Calculated properties

## isolated slab with 8 metal-atom layers built from bulk non-polar Pbcn ZrO2 in the (011) orientation, indexed on a 5.0 × 5.6 × 5.2 Å cell, with 2 H2O taken up on each face per 38 Å² cell
one-shot HSE06 on r2SCAN+rVV10 orbitals and geometries results
remark: not checked against measurements; the Pbcn crystal isn't quite a minimum; the bare film is only metastable; it may have no barrier to the lower form; sensitive to the arrangement of H; only metastable
change in ionisation energy from the bare film (from the bulk band edge, mean of both faces): 0.84 eV

## substrate-free Hf0.5Zr0.5O2 film with a thickness of 6 cation layers, cut parallel to the (010) plane of the polar Pca21 crystal, polar axis c, Hf and Zr in alternate planes, with 2 HF taken up on each face per 27 Å² cell
r2SCAN+rVV10 results
remark: not checked against measurements; the bare film is only metastable; sensitive to the arrangement of H
change in ionisation energy from the bare film (from the bulk band edge, mean of both faces): 0.21 eV

## a free-standing (010) film of 6 cation layers cut from polar orthorhombic (Pca21) HfO2, polar axis c, with 1 × (O replaced by NH) on each face per 26 Å² cell
HSE06 on r2SCAN+rVV10 geometries results
remark: not checked against measurements; the bare film is only metastable; sensitive to the arrangement of H
change in ionisation energy from the bare film (from the bulk band edge, mean of both faces): -0.85 eV

## unsupported (110) nanosheet of 10 cation layers taken from cubic rock-salt GaN (Fm-3m), 2×2 cell, with 3 H2O taken up on each face per 50 Å² cell
one-shot HSE06 on r2SCAN+rVV10 orbitals and geometries results
remark: not checked against measurements; the film's outer layers changed phase; the bare film is only metastable; sensitive to the arrangement of H
change in ionisation energy from the bare film (from the bulk band edge, mean of both faces): -1.46 eV